DFT results

Crystal & Symmetry & Theory & Result \\
\hline
thallium strontium iron oxide (TlSr$_{2}$FeO$_{5}$) & Cmc2$_{1}$ & r²SCAN+U & magnitude of the Fe spin magnetic moment with spin-orbit coupling 3.70 μ_B \\
La3Bi13Ti12O48 & P1 & DFT (r2SCAN) & m$_{e}$* at 2° from a 0.68 m_0; effective electron mass at 2° to the b* axis 0.76 m_0 \\